{"compound": "In3GaS4Te2", "space_group": "Cm, No. 8", "method": "DFT (r2SCAN)", "remark": "doubtful", "hole effective mass (harmonic mean over directions) [m_e]": 2.199}
{"compound": "RbCuZnSe2", "space_group": "Cmme, No. 67", "method": "HLE17", "remark": "doubtful", "hole effective mass (harmonic mean over directions) [m_e]": 1.329}
{"compound": "KRhSe2", "space_group": "R-3m, No. 166", "method": "r²SCAN-L", "hole effective mass (harmonic mean over directions) [m_e]": 1.328}
{"compound": "lanthanum scandium oxide (LaScO3)", "space_group": "P-6m2, No. 187", "method": "DFT (r2SCAN)", "hole effective mass (harmonic mean over directions) [m_e]": 1.553}
{"compound": "Al4AsP3", "space_group": "Pmm2", "method": "DFT (r2SCAN)", "remark": "doubtful", "hole effective mass (harmonic mean over directions) [m_e]": 0.364}
{"compound": "KNa2P", "space_group": "Pmmn, No. 59", "method": "DFT (LDA)", "remark": "doubtful", "hole effective mass (harmonic mean over directions) [m_e]": 1.277}
{"compound": "CsRbK2ZnSb2", "space_group": "R3m", "method": "PBEsol+U", "hole effective mass (harmonic mean over directions) [m_e]": 1.314}
{"compound": "Rb2AgZrOF5", "space_group": "I4mm, No. 107", "method": "DFT (LDA)", "hole effective mass (harmonic mean over directions) [m_e]": 1.506}
{"compound": "GeHfO4", "space_group": "Cmmm", "method": "TASK", "hole effective mass (harmonic mean over directions) [m_e]": 1.887}
{"compound": "TaMnCoAl", "space_group": "F-43m, No. 216", "method": "mBJ", "remark": "doubtful", "hole effective mass (harmonic mean over directions) [m_e]": 0.701}
{"compound": "ScIn3O6", "space_group": "P-6m2, No. 187", "method": "DFT-PBEsol", "hole effective mass (harmonic mean over directions) [m_e]": 1.542, "Voigt–Reuss–Hill shear modulus [GPa]": 54.79, "Young's modulus (Voigt–Reuss–Hill average) [GPa]": 147.6, "elastic modulus C11 [GPa]": 252.8, "elastic modulus C12 [GPa]": 171.0}
{"compound": "Mg2Cd3S4Se", "space_group": "R3m, No. 160", "method": "DFT (r2SCAN)", "hole effective mass (harmonic mean over directions) [m_e]": 0.499}
{"compound": "MgZn3Se4", "space_group": "P3m1, No. 156", "method": "BLYP", "hole effective mass (harmonic mean over directions) [m_e]": 0.277}
{"compound": "In4Bi3SbS4", "space_group": "P1", "method": "HSE06+D3(BJ)", "remark": "doubtful: it relaxed to a cell whose proportions differ from the given one's by over 8%", "hole effective mass (harmonic mean over directions) [m_e]": 0.340, "highest zone-center phonon frequency of the computed cell [1/cm]": 292.7, "enthalpy of mixing ΔH_mix from the C2/m end members InSbS and InBiS [meV atom⁻¹]": 0.275}
{"compound": "GdYO2F2", "space_group": "C2/m, No. 12", "method": "hybrid DFT (HSE06)", "remark": "doubtful", "hole effective mass (harmonic mean over directions) [m_e]": 2.765}
{"compound": "Cs3CuF6", "space_group": "P-1, No. 2", "method": "HISS", "remark": "doubtful", "hole effective mass (harmonic mean over directions) [m_e]": 1.609}
{"compound": "Sr2TeI2", "space_group": "P-3m1", "method": "DFT (LDA)", "hole effective mass (harmonic mean over directions) [m_e]": 0.551, "Voigt–Reuss–Hill shear modulus [GPa]": 9.55, "Young's modulus (Voigt–Reuss–Hill average) [GPa]": 24.68, "elastic modulus C11 [GPa]": 37.59, "elastic modulus C12 [GPa]": 13.80}
{"compound": "BeInAlSe4", "space_group": "I-4, No. 82", "method": "mTASK", "hole effective mass (harmonic mean over directions) [m_e]": 0.484}
{"compound": "SrSnS2", "space_group": "Cm", "method": "DFT (r2SCAN)", "hole effective mass (harmonic mean over directions) [m_e]": 0.156}
{"compound": "Sn2SiN4", "space_group": "P2_1/m, No. 11", "method": "MVS", "hole effective mass (harmonic mean over directions) [m_e]": 1.559}
{"compound": "Ba4Mg2Sb3As", "space_group": "Cm, No. 8", "method": "LAK", "hole effective mass (harmonic mean over directions) [m_e]": 0.438}
{"compound": "Sc2GaAlN4", "space_group": "C2/m, No. 12", "method": "AM05", "hole effective mass (harmonic mean over directions) [m_e]": 0.561}
{"compound": "Mg2Zn3Se3Te2", "space_group": "R3m, No. 160", "method": "DFT (r2SCAN)", "hole effective mass (harmonic mean over directions) [m_e]": 0.389}
{"compound": "lithium tetraiodozincate (Li2ZnI4)", "space_group": "Cmmm, No. 65", "method": "DFT (r2SCAN)", "hole effective mass (harmonic mean over directions) [m_e]": 0.730}